First-principles data

According to PBEsol, the point defect Au_Ni in Rb2NiAs2 (space group C2/c) (substituted fraction x = 1/6) has a substitution energy E_sub of 0.4 eV.

According to HSE06, Se substituting for C (site 2 of 5) in Zr2Ta2MoC5 (space group Imm2) (1 in 15) has a substitution energy E_sub of 0.9 eV.

According to N12, the point defect Pb_Si in PtGaSi (space group F-43m) (substituted fraction x = 1/8) has a substitution energy E_sub of 1.5 eV.

At the PET-OMat-S (machine-learned potential) level, the point defect Pt_Pd in PdSn4 (space group C2/m) (substituted fraction x = 1/6) shows a substitution energy E_sub of -0.1 eV.